Computed values

Calculations on Cs2PdAs2 (Cmcm, orthorhombic) with r²SCAN+rVV10 yield a ratio of bulk modulus to shear modulus of 2.18, a P-wave velocity V_P of 2.65 km s⁻¹, a shear-wave speed c_s of 1.41 km s⁻¹, a Debye velocity of 1.58 km s⁻¹, a Debye temperature of 146 K and a minimal lattice thermal conductivity (k_min) of 0.30 W m⁻¹ K⁻¹.

Calculations on Chevrel phase CdMo6S8 with r2SCAN (remark: metallic, and in good metals electrons carry most of the heat) yield a ratio of bulk modulus to shear modulus of 3.30, a P-wave velocity V_P of 4.17 km s⁻¹, a shear-wave speed c_s of 1.94 km s⁻¹, a Debye velocity of 2.18 km s⁻¹, a Debye temperature of 245 K and a minimal lattice thermal conductivity (k_min) of 0.64 W m⁻¹ K⁻¹.